Calculations on the (110) surface of Mg2SeTe in P4/mmm, no. 123 (slab thickness = 17.1 Å) with HSE yield a valence band maximum below the vacuum level of 5.60 eV.
With evGW@r²SCAN, we obtain for Na2AgTlF6 in R3, no. 146 a calculated maximum gap around the Fermi energy of 5.553 eV and a calculated E_LUMO − E_HOMO of 5.553 eV.
Calculations on an atomically thin sheet of SnS2 in R-3m, no. 166 (layer number N = 1) with r²SCAN+rVV10 yield a valence band maximum below the vacuum level of 7.10 eV. Experiment gives SnS2 (P-3m1) an ionisation energy of 6.44 eV (single crystal, 300 K, slight surface contamination, possible band bending, XPS).
Calculations on MnCoPtAl in F-43m with r²SCAN yield a net spin moment of 1.26 μ_B/atom.
With r²SCAN+rVV10, we obtain for a neutral O interstitial in VCr2AlB4 in Pmmm (32-atom cell, from the pure elements) an E_f of -1.64 eV.
With GGA-PBEsol, we obtain for Au2ZnAt4 in I-42m, no. 121 a lattice parameter along the a axis of 6.473 angstrom, a unit cell dimension c of 12.10 angstrom, a calculated density of 8.509 g/cm3, a mean NN distance of 2.751 angstrom and a shortest interatomic distance d_min of 2.719 angstrom.
With SCAN+rVV10, we obtain for the (11-20) surface of La3P2 in R-3m, no. 166 (slab thickness = 8.3 Å) a D(E) averaged from about 0.2 eV below to about 0.2 eV above E_F of 0.817 states/eV per atom.
Calculations on the (101) surface of ThAsS in P4/nmm, no. 129 (slab thickness = 14.3 Å) with SG4 yield a calculated band gap E_g of 0.00 eV.